| Crystal | Space group | Method | Magnetization M [Bohr magnetons per atom] |
|---|---|---|---|
| Ba2MnPAs | Cmc21 | PBE | 0.0 |